Computed values

formula, case, theory, remark, initial-state ΔBE(Zn 1s) vs. the Zn mean in the defect-free film [eV], "Zn 1s binding energy shift in the initial-state approximation, relative to the same atom without the defect [eV]"
Ga-Zn-O in the amorphous phase (Ga:Zn at. ratio 1:2), "Zn atom (bonded to 4 O; 2.94 Å from the defect) at an O vacancy holding two H (charge +2; as one H on metal and a hydroxyl; the missing O was bonded to 1 Ga and 3 Zn; nearest metals Zn at 1.7 Å, Zn at 2.0 Å, Zn at 2.9 Å, Ga at 3.0 Å and Zn at 3.1 Å)", r²SCAN, "not checked against measurements; a learned potential made the glass; includes a lasting rearrangement of the glass; without the cell's charged background, about 0.2 eV higher per unit of positive charge; with the core hole its sign may differ", -0.07, 0.06
non-crystalline In–Ga–Zn oxide with [In]:[Ga]:[Zn] = 2:1:3, "Zn atom (bonded to 4 O; 2.65 Å from the defect) at interstitial H (charge +1; as a hydroxyl; nearest metals Zn at 2.4 Å, In at 2.5 Å, Zn at 2.7 Å, In at 2.7 Å and Ga at 3.0 Å)", r²SCAN, "not checked against measurements; a learned potential made the glass; includes a lasting rearrangement of the glass; without the cell's charged background, about 0.2 eV higher per unit of positive charge; with the core hole its sign may differ", 0.22, 0.08
amorphous In-Ga-Zn oxide (In:Ga:Zn = 1:1:2), "Zn atom (bonded to 4 O; 3.36 Å from the defect) at an O vacancy holding two H (charge 0; as two H on metals; the missing O was bonded to 2 In and 2 Zn; nearest metals Zn at 1.8 Å, In at 2.2 Å, In at 2.4 Å, Zn at 2.6 Å and Ga at 3.3 Å)", r²SCAN, not checked against measurements; a learned potential made the glass; with the core hole its sign may differ, 0.21, 0.03
low-density non-crystalline InGaZnO4 (mass density 5.53 g/cm³), "Zn atom (bonded to 4 O; to 5 O without the defect; 3.27 Å from the defect) at an O vacancy with one H 2.6 Å away (charge -1; as H on metal; the missing O was bonded to 2 In and 1 Zn; the metals nearest to the vacant site are In at 1.5 Å, In at 1.9 Å, Zn at 3.3 Å, Zn at 3.4 Å and Zn at 3.5 Å)", r²SCAN, "not checked against measurements; a learned potential made the glass; the structure isn't a minimum in HSE06; metals trap two of the electrons, and in HSE06 such forms are almost never as stable as charge +1; without the cell's charged background, about 0.2 eV higher per unit of positive charge; with the core hole its sign may differ", 0.42, 0.42